gaseous Ga, name: gallium atom; ωB97M-V//ωB97X-D3(BJ) (remark: not checked against measurements); AIE: 5.92 eV